* zinc-blende InP (space group F4̄3m), S_P–C_P, q = 0: r2SCAN (remark: such values missed their lab check, which had only other elements; one k-point can split like atoms by about 0.3 eV) P 2p binding-energy shift from the defect-free crystal in the initial-state approximation (average of 2 atoms 5.4 Å from the defect center) -0.11 eV, P 2p EB(defective) − EB(pristine) in the initial-state picture for an atom 6.2 Å from the defect centre -0.11 eV, P 2p EB(defective) − EB(pristine) in the initial-state picture for an atom 6.3 Å from the defect centre 0.12 eV